Calculated properties

Formula	Space group	Case	Theory	Enthalpy of solution of Te [eV]	Tellurium solution energy E_sol at saturation [eV]	Misfit volume of Te [Å^3]
Hf6 N5	C2/m	isolated Te impurity	r2SCAN	4.26	5.56	13.7